First-principles data

* Sr2CaMoO6 (space group C2/m): HISS frequency of the lowest Γ-point optical mode (negative values denote imaginary frequencies) 70.06 cm^-1
* ScZnPO (space group R-3m): GGA-PBEsol hole conductivity effective mass (directional harmonic mean) 0.308 m₀, isotropic shear modulus μ (Hill approximation) 59.12 GPa, Hill-averaged Young's modulus 151.3 GPa, elastic tensor component C11 190.6 GPa, elastic tensor component C12 81.99 GPa